[r²SCAN+rVV10] GeNTe (C2/m, #12), (023) slab, outermost layer half a layer of Te, subsurface Ge, from the bulk band edges: ionization potential = 4.30 eV
[HSE06] AgGaTe2 (I-42d), Ga on Te's site: emission width at 300 K (electron capture at charge 0) = 0.25 eV
[r²SCAN+rVV10] ZrTe1.5Se1.5 (P21/m), random alloy: mixing energy = 22.0 meV/atom, interaction parameter = 0.117 eV per shared site, density = 6.08 g/cm³, volume above Vegard's law = 2.6 %
[r2SCAN] Ba2InSn (P2_1/m, #11), (001) slab, outermost layer Ba, subsurface Sn, from the bulk band edges: ionization potential = 1.91 eV
[r²SCAN+U] FeSO4 (Pnma, #62), (100) slab, outermost layer half a layer of Fe, subsurface 3 O: empty surface states below conduction bottom = 0.33 eV, tensile surface stress averaged over directions = -1.0 N/m
[r²SCAN with HSE06 band edges] Al4SiO8 (C2/m), Si vacancy (remark: further charges may be stable): transition level above valence band (+1/0) = 1.40 eV, transition level below conduction band (+1/0) = 5.23 eV, transition level above valence band (0/-1) = 1.97 eV, transition level below conduction band (0/-1) = 4.66 eV, transition level above valence band (-1/-2) = 2.13 eV, transition level below conduction band (-1/-2) = 4.50 eV
[r²SCAN with HSE06 band edges] CdGaPS (R3m, #160), vacancy on the S sublattice, in the growth that favours it most: formation energy with Fermi level in mid gap = 0.80 eV
[r2SCAN] Sc2VO4(AsO4) (I-4m2, #119), (110) slab, outermost layer 2 O, subsurface ScAs and, on the other side, outermost layer 2 O, subsurface ScV: mean surface energy = 0.92 J/m², filled surface states above valence top = 0.24 eV, mean tensile surface stress averaged over directions = 2.4 N/m
[r²SCAN with HSE06 band edges] GaF3 (R-3c, #167) (remark: only lower bounds): p type limit above valence band = 0.47 eV, n type limit below conduction band = -0.50 eV
[r²SCAN+rVV10] CuHg2GaTe4 (I-42m, #121), (110) slab, outermost layer CuGaTe2, subsurface Hg2Te2 and, on the other side, outermost layer Hg2Te2, subsurface CuGaTe2: mean surface energy = 0.36 J/m², mean tensile surface stress averaged over directions = 0.3 N/m
[HSE06] BaAg2GeS4 (I-42m, #121), (001) slab, outermost layer half a layer of Ag, subsurface 2 S, from the bulk band edges: ionization potential = 5.41 eV
[r²SCAN+rVV10] CdI2-type HfTe2, (0001) slab, outermost layer Te, subsurface Hf: cleavage energy = 20.7 meV/Å², tensile surface stress averaged over directions = 0.0 N/m
[r2SCAN] Hf0.25Zr0.75SiO4 (I4_1/amd, #141), random mixed crystal: mixing energy = 0.1 meV/atom, interaction parameter = 0.004 eV per shared site, density = 5.21 g/cm³, volume above Vegard's law = 0.0 %
[r²SCAN with HSE06 band edges] Sr2RhSbO6 (P21/c), Rh on Sr's site, in the growth that favours it most: formation energy with Fermi level in mid gap = 2.97 eV
[r2SCAN] antiperovskite Sc3SnC, (111) slab, outermost layer half a layer of C, subsurface Sc3Sn: surface energy = 1.95 J/m²
[r²SCAN with HSE06 band edges] α-GaAsO4, interstitial As (remark: further charges may be stable): zero phonon line (hole capture at charge +2) = 2.79 eV, relaxation energy (hole capture at charge +2) = 1.95 eV, mean phonon energy (hole capture at charge +2) = 48 meV, lower bound on the Huang Rhys factor (hole capture at charge +2) = 40.6, classical barrier to nonradiative capture (hole capture at charge +2) = 0.09 eV
[r²SCAN+rVV10 with HSE06 band edges] stibioclaudetite (SbAsO3) (P2_1/c, #14), vacancy on the Sb sublattice, in the growth that favours it most (remark: further charges may be stable): formation energy with Fermi level in mid gap = 3.62 eV
[r²SCAN with HSE06 band edges] rutile MgF2 (remark: only lower bounds): p type limit above valence band = -0.34 eV, n type limit below conduction band = -0.10 eV
[HSE06] La2MgTiO6 (P21/c), O vacancy, site 4e at 0.33 0.22 0.04 (remark: further charges may be stable): transition level above valence band (+2/+1) = 3.38 eV, transition level below conduction band (+2/+1) = 1.56 eV, transition level above valence band (+1/0) = 4.02 eV, transition level below conduction band (+1/0) = 0.92 eV
[r²SCAN+rVV10] OsBr4 (Pbca), (010) surface, ending in half a plane of Br over half a plane of Br and Os, from the bulk band edges: electron affinity = 5.86 eV
[r²SCAN with HSE06 band edges] tetragonal SiS2 (I-42d), S on Si's site: transition level above valence band (+2/+1) = 0.54 eV, transition level below conduction band (+2/+1) = 3.66 eV, transition level above valence band (+1/0) = 1.24 eV, transition level below conduction band (+1/0) = 2.96 eV, transition level above valence band (0/-1) = 2.32 eV, transition level below conduction band (0/-1) = 1.88 eV
[r²SCAN with HSE06 band edges] luzonite-type In0.25Ga0.75P, vacancy on the P sublattice: emission width at 300 K (electron capture at charge +1) = 0.36 eV
[r2SCAN] Mn2CoAl3 (P4/mmm, #123), (100) slab, outermost layer half a layer of Al, subsurface Mn2Co: moment within spheres of topmost atoms (Co) = 1.09 μB
[r²SCAN with HSE06 band edges] rock-salt MgSe (Fm-3m), Mg vacancy, in the growth that favours it most: formation energy with Fermi level at valence band top (charge +2) = 1.18 eV, formation energy with Fermi level at valence band top (charge 0) = 2.25 eV, formation energy with Fermi level at valence band top (charge -1) = 2.29 eV, formation energy with Fermi level at valence band top (charge -2) = 3.11 eV